Zr5Ga3 in I4/mcm / r2SCAN / enthalpy of formation -0.58 eV/atom
RbAuC2 in P4/mmm / r2SCAN / enthalpy of formation 0.07 eV/atom
Rb6Li2Ag4BiSb3 in Cm / r2SCAN / enthalpy of formation -0.41 eV/atom
Co3Ru3Ge2Si in P-62m / HSE06 (remark: doubtful: it relaxed to a cell whose proportions differ from the given one's by over 8%) / enthalpy of formation -0.36 eV/atom
Mn3Pt2Ni5 in Pmmm / r2SCAN / enthalpy of formation -0.22 eV/atom
Ba2SnBiO6 in Fm-3m / HSE06 (remark: doubtful: it includes the strain energy of another functional's geometry) / enthalpy of formation -2.02 eV/atom
RhSb3Se8 in R-3m / rMS-RPBEl (remark: doubtful: it includes the strain energy of another functional's geometry) / enthalpy of formation -0.15 eV/atom
NiAgCu4Al2 in R3m / SevenNet-0 (machine-learned potential) / enthalpy of formation -0.16 eV/atom
CsFeGaF6 in P312 / HSE06 / enthalpy of formation -2.81 eV/atom
TiSnS3Se in Imm2 / mBEEF (remark: doubtful: it includes the strain energy of another functional's geometry) / enthalpy of formation -0.82 eV/atom
Janus SnSSe / PET-MAD-S 1.6 (machine-learned potential) (remark: doubtful: it includes the strain energy of another functional's geometry) / enthalpy of formation -0.45 eV/atom
SnHg3Se4 in Pmn21 / r2SCAN / enthalpy of formation -0.20 eV/atom
CsPrCdSe3 in Cmcm / MACE-MPA-0 (machine-learned potential) / enthalpy of formation -1.38 eV/atom
CoCu6Al in R-3m / r2SCAN / enthalpy of formation -0.01 eV/atom
CaAlSi in I41md / BEEF-vdW (remark: doubtful: it includes the strain energy of another functional's geometry) / enthalpy of formation -0.35 eV/atom
Ga6Sn in P4/nbm / WC (remark: doubtful: it includes the strain energy of another functional's geometry) / enthalpy of formation 0.01 eV/atom